DFT results

With r2SCAN, we obtain for a neutral C vacancy in hexagonal WC in P-6m2 (C-rich) an E_f of 2.61 eV.
Calculations on a neutral Si vacancy in Zr2Si in I4/mcm (Si-rich) with r2SCAN yield an E_f of 3.63 eV.
With r2SCAN, we obtain for a neutral Ga vacancy in La4Ga2O9 in P21/c (site 4e at 0.28 0.69 0.87, Ga-rich) an E_f of 7.66 eV.
With r2SCAN, we obtain for a neutral C vacancy in Mn3GeC in I4/mcm (C-rich) an E_f of 0.67 eV.
With r2SCAN, we obtain for a neutral C vacancy in FeHoC2 in Amm2 (C-rich) an E_f of 1.21 eV.
With r2SCAN, we obtain for a neutral Ru vacancy in Ruddlesden–Popper Ru2Sr3O7 in Ccce (Ru-rich) an E_f of 1.40 eV.
Calculations on a neutral Tl vacancy in Tl3PdSr4 in P4/mmm (site 2h at 0.5 0.5 0.24, Tl-rich) with r2SCAN yield an E_f of 0.94 eV.
With r2SCAN, we obtain for a neutral Rh vacancy in In2Rh in P4/mmm (Rh-rich) an E_f of 1.31 eV.
With r2SCAN, we obtain for a neutral Se vacancy in Sc5SeS5 in C2/m (Se-rich) an E_f of 3.88 eV.
With r2SCAN, we obtain for a neutral O vacancy in W2CuLaO8 in P-1 (site 2i at 0.48 0.83 0.01, O-rich) an E_f of 4.67 eV.
Calculations on a neutral Zn vacancy in ZnMgY in P-62m (site 1a at 0 0 0, Zn-rich) with r2SCAN yield an E_f of 1.23 eV.
Calculations on a neutral Ge vacancy in ordered TiGe0.25Si0.75 in P2_1/m (Ge-rich) with r2SCAN yield an E_f of 2.54 eV.